PBE predicts that the (110) facet of ordered Hf0.5Ti0.5Si2 (F222, No. 22) (8.4 Å thick layer) has a near-Fermi-level density of states (DOS, window half-width ≈ 0.2 eV) of 0.605 states/eV per atom.